First-principles data

* system CHFBrI: Quantum ESPRESSO (B86bPBE-XDM) E_lattice 49.0 kJ mol⁻¹, volume per mole 65.5 cm³/mol, ρ 3.64 g/cm³